{"compound": "Y2MgCu2", "space_group": "P4/mbm", "system": "r2SCAN structure", "method": "LAK + Boltzmann transport with a constant mean free path", "remark": "the same calculation in r2SCAN missed its lab check; the mean Hall coefficient's sign depends on the scattering that is assumed", "ordinary low-field Hall coefficient R_H for B ∥ a at 295 K (negative for electrons) [×10⁻¹⁰ m³/C]": -0.764, "R_H (ordinary, B → 0, B ∥ c, T = 295 K, negative if electron-like) [×10⁻¹⁰ m³/C]": 0.135, "direction-averaged ordinary low-field Hall coefficient R_H at 295 K (negative for electrons) [×10⁻¹⁰ m³/C]": -0.464}